- ZnGaInO4 (space group P2/m), Hg substitutional on Ga (Hg_Ga), Ga and Zn ordered in rows, charge -1, atom: Ga with 5 O at 1.88 to 1.97 Å, 3.2 Å from the defect: PBEsol ΔSCF on r2SCAN geometries (remark: such values missed their lab check, which had only other elements) core-level Ga 2p binding-energy shift (relative to the perfect crystal) -0.59 eV